Formula; Space group; Functional; Volume [Å³/atom]
cubic BiCs3F6; Fm-3m; r²SCAN; 25.7
Th2Mn2Ge2C; P42/nmc; r²SCAN; 20.4
monoclinic F2LaLuO2; P2/c; PBEsol; 14.8
CaZnIn; P63/mmc; r²SCAN; 23.7